SG4 run on phi-In2Ag, cobalt-on-silver substitution, 1 in 8 (remark: doubtful: the k-mesh, or the interpolation on it, may be too coarse) finished: average DOS within approximately ±0.4 eV of the Fermi level = 0.423 states/eV per atom
PBEsol run on B2 RuAl (Pm-3m), Mn substituting for Al, 1 in 16 finished: average DOS within approximately ±0.4 eV of the Fermi level = 0.762 states/eV per atom, spin polarisation near the Fermi level = 4.47 %, largest local spin magnetic moment μ_spin = 2.466 Bohr magnetons
HSE06 run on Cr3Si-type SnMo3, iridium-on-tin substitution, 1 in 8 finished: average DOS within approximately ±0.4 eV of the Fermi level = 0.480 states/eV per atom
HISS run on IrLaSbO (#129), neutral antimony antisite on the iridium site, 32-atom cell finished: average DOS within approximately ±0.4 eV of the Fermi level = 0.164 states/eV per atom
r2SCAN+SOC run on SnTi2 (#194), lutetium-on-titanium substitution (11-fold site), 8.33% Lu (remark: doubtful: the average over energy may be far from the value at the Fermi level itself, and can even change the other way) finished: average DOS within approximately ±0.4 eV of the Fermi level = 0.858 states/eV per atom
r2SCAN+SOC run on CuAl3 (R-3m) finished: average DOS within approximately ±0.4 eV of the Fermi level = 0.361 states/eV per atom
HSE06 run on TaW2Mo3 (P4/mmm), V substituting for Ta, 1 in 4 finished: average DOS within approximately ±0.4 eV of the Fermi level = 0.390 states/eV per atom
TPSS run on Mo2Ta2CN3 (#156) finished: average DOS within approximately ±0.4 eV of the Fermi level = 0.324 states/eV per atom
PBEsol run on InAuSr (#62) finished: average DOS within approximately ±0.4 eV of the Fermi level = 0.497 states/eV per atom
optPBE-vdW run on Hf5Te4 (I4/m), P substituting for Te, 1 in 12 finished: average DOS within approximately ±0.4 eV of the Fermi level = 0.629 states/eV per atom
vdW-DF2 run on alpha′-Ag3In (Pm-3m) (remark: doubtful) finished: average DOS within approximately ±0.4 eV of the Fermi level = 0.381 states/eV per atom
BLYP run on Al9Y2Ca (#166) finished: average DOS within approximately ±0.4 eV of the Fermi level = 0.463 states/eV per atom
LDA run on AgY2 (#189) finished: average DOS within approximately ±0.4 eV of the Fermi level = 1.012 states/eV per atom
r²SCAN run on Pd7CaTa8 (#38), far pair (remark: doubtful: the average over energy may be far from the value at the Fermi level itself, and can even change the other way) finished: average DOS within approximately ±0.4 eV of the Fermi level = 0.755 states/eV per atom
r2SCAN-L run on WNb2B6 (#166) finished: average DOS within approximately ±0.4 eV of the Fermi level = 0.385 states/eV per atom
HISS run on La4Ca2As3N2 (#139) finished: average DOS within approximately ±0.4 eV of the Fermi level = 0.192 states/eV per atom
PBEsol run on infinite-layer NiLaO2, chromium-on-nickel substitution, 1 in 8 finished: average DOS within approximately ±0.4 eV of the Fermi level = 0.257 states/eV per atom, spin polarisation near the Fermi level = 14.74 %, M_tot per cell = 1.973 Bohr magnetons, largest local spin magnetic moment μ_spin = 2.446 Bohr magnetons
r2SCAN+rVV10 run on Sc2Ge3Te6 (#8), arsenic-on-tellurium substitution (site 3 of 6), 1 in 18 finished: average DOS within approximately ±0.4 eV of the Fermi level = 0.166 states/eV per atom
r2SCAN+rVV10 run on Pt4SSe4Te3 (Cm), neutral Pt vacancy (next to 5 Se and 1 Te), 24-atom cell finished: average DOS within approximately ±0.4 eV of the Fermi level = 0.319 states/eV per atom
r2SCAN+rVV10 run on CoFe (P-6m2), Ti substituting for Fe, 1 in 18 (remark: doubtful) finished: average DOS within approximately ±0.4 eV of the Fermi level = 1.002 states/eV per atom, spin polarisation near the Fermi level = -71.67 %, M_tot per cell = 76.88 Bohr magnetons, largest local spin magnetic moment μ_spin = 2.802 Bohr magnetons
r²SCAN run on Nb2TaB4 (#71) finished: average DOS within approximately ±0.4 eV of the Fermi level = 0.280 states/eV per atom
PBEsol run on Nb5ZrN6 (#155), neutral vacancy on the nitrogen sublattice, 48-atom cell finished: average DOS within approximately ±0.4 eV of the Fermi level = 0.321 states/eV per atom
vdW-DF3-opt2 run on Zn9Ag2Ca (#12), neutral vacancy on the zinc sublattice (site 3 of 3), 36-atom cell (remark: doubtful: a label or description may not fit the structure that was computed) finished: average DOS within approximately ±0.4 eV of the Fermi level = 0.274 states/eV per atom
r²SCAN run on In3Pd2 (#164), vanadium-on-indium substitution (6-fold site), 1 in 18 finished: average DOS within approximately ±0.4 eV of the Fermi level = 0.325 states/eV per atom, spin polarisation near the Fermi level = 17.08 %, M_tot per cell = 2.909 Bohr magnetons, largest local spin magnetic moment μ_spin = 2.616 Bohr magnetons
r2SCAN+rVV10 run on LaFeGe2 (P21/m) finished: average DOS within approximately ±0.4 eV of the Fermi level = 0.543 states/eV per atom
rVV10 run on 2H-niobium(IV) selenide, magnesium-on-niobium substitution, 1 in 8 finished: average DOS within approximately ±0.4 eV of the Fermi level = 0.660 states/eV per atom
r²SCAN run on HgZnAu2Zr4 (#65) finished: average DOS within approximately ±0.4 eV of the Fermi level = 0.943 states/eV per atom, ΔH_mix relative to Zr2AuZn (I4/mmm) and Zr2AuHg (I4/mmm) = 6.484 meV/atom
OFR2 run on Si7C (Pm), Mg substituting for Si (site 2 of 7), 1 in 28 finished: average DOS within approximately ±0.4 eV of the Fermi level = 0.130 states/eV per atom
r2SCAN+SOC run on WNbTa2S8 (#156), chlorine-on-sulfur substitution (site 4 of 8), 1 in 32 (remark: doubtful: the cells may differ in a second way, such as a distortion that only some of them made, so their differences needn't come from the stated change) finished: average DOS within approximately ±0.4 eV of the Fermi level = 0.419 states/eV per atom
MS-B86bl run on InPd3 (#194), neutral vacancy on the palladium sublattice, 24-atom cell finished: average DOS within approximately ±0.4 eV of the Fermi level = 0.757 states/eV per atom
r²SCAN run on Ni3PdPtFe3 (#99), neutral nickel antisite on the iron site (next to 4 Fe, 4 Ni and 4 Pd), 32-atom cell finished: average DOS within approximately ±0.4 eV of the Fermi level = 0.772 states/eV per atom, spin polarisation near the Fermi level = -63.60 %, M_tot per cell = 45.77 Bohr magnetons, largest local spin magnetic moment μ_spin = 3.267 Bohr magnetons
r²SCAN run on YMg4Sr3 (#123), neutral vacancy on the yttrium sublattice, 32-atom cell finished: average DOS within approximately ±0.4 eV of the Fermi level = 0.878 states/eV per atom